{"compound": "hydrogen-terminated silicon (100)-(2×1) with one hydrogen atom at each end of every dimer", "system": "band of the bend of SiH bonded to three Si (4 modes per cell) at the reacting site after the step Si-H* + RuCp2 → Si-Ru(C5H5)* + CpH, cell area 1.2 nm²", "method": "GGA-PBEsol", "remark": "not checked against measurements; the product may have lower forms; rough, from few k-points", "infrared intensity (per cell, summed over both in-plane directions) [km/mol]": 1100}
{"compound": "amorphous SiO2 with a surface OH density of 4.1 nm⁻²", "system": "band of the C-C stretch of CH3 bonded to C (mixed with the N-C stretch of CH3 bonded to N; one mode per cell) at the reacting site after the step O-H* + Hf(NEtMe)4 → O-Hf(NEtMe)3* + HNEtMe, cell area 1.5 nm²", "method": "r2SCAN+rVV10", "remark": "not checked against measurements; one small patch, and a learned potential made the glass; the product may have lower forms", "infrared intensity (per cell, field normal to the surface) [km/mol]": 27}